First-principles data

Si on B's site next to a vacancy of B in BN (space group F-43m) (charge -1, spin 1/2, about Cs symmetry, nucleus: N with 4 B at 1.56 to 1.59 Å, 2.43 Å from the atom with the most spin) was studied in r²SCAN on HSE06 geometries, where its quadrupole coupling eQVzz/h of ¹⁴N equals 0.13 MHz and its net spin on the atom (in its Voronoi cell) equals 0.043 electrons.

Within r²SCAN on HSE06 geometries, Mg on Ga's site next to interstitial F in wurtzite GaN (space group P63mc) (charge -1, spin 1/2, about Cs symmetry, nucleus: N with 3 Ga at 1.89 to 1.95 Å, with the most spin) is found to have a quadrupole coupling eQVzz/h of ¹⁴N of 3.79 MHz and a net spin on the atom (in its Voronoi cell) of 0.779 electrons.